DFT results

Formula; Symmetry; Case; Method; Remark; Result
RhCoPtAl; Pmmm, #47; up-up-down spin configuration; hybrid DFT (HSE06); doubtful; E − E(parallel-spin start) -46.38 meV per Co atom
Ta5Al; C2/m, #12; pressure: 9 GPa; DFT-LDA; -; average DOS within approximately ±0.2 eV of the Fermi level 0.808 states/eV per atom